Compound, Symmetry, Case, Theory, Result, experimental value
VMn2GaO6, R3, +1.6% biaxial strain in the (0001) plane, OFR2, density of states N(E) averaged over approximately EF ± 0.2 eV 0.324 states/eV per atom; spin polarization P close to the Fermi level 100 %; highest spin moment of any atom 4.075 μB, -
YCu2Si, "Cmcm, no. 63", -, PBEsol, density of states N(E) averaged over approximately EF ± 0.2 eV 0.498 states/eV per atom, -
NbPtCo2, "Amm2, no. 38", -, PBEsol, density of states N(E) averaged over approximately EF ± 0.2 eV 0.574 states/eV per atom; spin polarization P close to the Fermi level -37.44 %; highest spin moment of any atom 0.598 μB, -
Pd4NiCuSn2, Pmmm, -, MS-PBEl, density of states N(E) averaged over approximately EF ± 0.2 eV 0.380 states/eV per atom, -
SrCu2Ga2, P4/nmm, -, HSE06, density of states N(E) averaged over approximately EF ± 0.2 eV 0.388 states/eV per atom, -
Ag3Sn2Sb, "P4/mmm, no. 123", -, LDA, density of states N(E) averaged over approximately EF ± 0.2 eV 0.370 states/eV per atom, -
Ta3CrAl2C2, P3m1, +3% biaxial strain in the (0001) plane, LDA, density of states N(E) averaged over approximately EF ± 0.2 eV 0.436 states/eV per atom; energy relative to the unstrained structure 24.64 meV per atom; average of the two in-plane principal stresses (tension taken as positive) 9.117 GPa, -
TiPt2Si6, "P-3m1, no. 164", on the lattice of TiNi2Si6, PBEsol, density of states N(E) averaged over approximately EF ± 0.2 eV 0.402 states/eV per atom, -
cubic Laves phase NbCo2, -, -1.2% uniaxial strain along [111], HSE06, density of states N(E) averaged over approximately EF ± 0.2 eV 0.787 states/eV per atom, -
VTaCSe2, "P3m1, no. 156", -, r2SCAN+D3(BJ), density of states N(E) averaged over approximately EF ± 0.2 eV 0.229 states/eV per atom, -
Ca2TiRh3, "R-3m, no. 166", -, AM05, density of states N(E) averaged over approximately EF ± 0.2 eV 0.804 states/eV per atom, -
VC, P-6m2, -, HISS, density of states N(E) averaged over approximately EF ± 0.2 eV 0.157 states/eV per atom; spin polarization P close to the Fermi level 28.49 %; shear modulus (VRH average) 193.1 GPa; aggregate Young's modulus Y (VRH) 479.7 GPa; elastic constant C11 586.3 GPa; elastic constant C12 165.1 GPa, "VC (Fm-3m): shear modulus = 163 GPa (polycrystal, 298 K); VC (cubic, Fm-3m): Young's modulus = 430 GPa"
Zr4PtCu, I422, -2% biaxial strain in the (100) plane, BEEF-vdW, density of states N(E) averaged over approximately EF ± 0.2 eV 1.127 states/eV per atom; energy relative to the unstrained structure 7.314 meV per atom; average of the two in-plane principal stresses (tension taken as positive) -2.918 GPa, -
TlSiTe3, "C2/m, no. 12", -, LDA, density of states N(E) averaged over approximately EF ± 0.2 eV 0.431 states/eV per atom, -
HfZr4In, "P4/mmm, no. 123", -, rMS-RPBEl, density of states N(E) averaged over approximately EF ± 0.2 eV 1.166 states/eV per atom, -
hcp Cd, -, at 3 GPa, PBEsol, density of states N(E) averaged over approximately EF ± 0.2 eV 0.252 states/eV per atom, -
BaPbTa2O6, "P4/mmm, no. 123", "+2% biaxial strain in the (001) plane, other dimensions held", PBEsol, density of states N(E) averaged over approximately EF ± 0.2 eV 0.358 states/eV per atom; energy relative to the unstrained structure 14.82 meV per atom; average of the two in-plane principal stresses (tension taken as positive) 8.738 GPa, -
VMoNi8, P4/m, -, BLYP, density of states N(E) averaged over approximately EF ± 0.2 eV 1.145 states/eV per atom, -
Pt2Si, I4/mmm, +2.4% biaxial strain in the (100) plane, PBEsol, density of states N(E) averaged over approximately EF ± 0.2 eV 0.248 states/eV per atom; average Fermi velocity 10.89 10⁵ m/s; energy relative to the unstrained structure 11.47 meV per atom; average of the two in-plane principal stresses (tension taken as positive) 4.555 GPa, -
Nb2CrB6, "P6/mmm, no. 191", -, rSCAN, density of states N(E) averaged over approximately EF ± 0.2 eV 0.302 states/eV per atom; spin polarization P close to the Fermi level 25.96 %; highest spin moment of any atom 2.587 μB, -
MgAg2Zn6, "C2/m, no. 12", -, PBEsol, density of states N(E) averaged over approximately EF ± 0.2 eV 0.247 states/eV per atom, -
Co4GeSi, "P4/mmm, no. 123", on the lattice of Pt4GeSi, MS-B86bl, density of states N(E) averaged over approximately EF ± 0.2 eV 0.539 states/eV per atom; spin polarization P close to the Fermi level 18.74 %; highest spin moment of any atom 1.359 μB, -
MnCu3Te4, "P-43m, no. 215", -, HSE06, density of states N(E) averaged over approximately EF ± 0.2 eV 0.421 states/eV per atom; spin polarization P close to the Fermi level 21.73 %; highest spin moment of any atom 4.014 μB, -
Zn3PrBi2, "P-3m1, no. 164", "+3.6% biaxial strain in the (0001) plane, other dimensions held", SOGGA, density of states N(E) averaged over approximately EF ± 0.2 eV 1.591 states/eV per atom; spin polarization P close to the Fermi level 78.88 %; highest spin moment of any atom 2.136 μB, -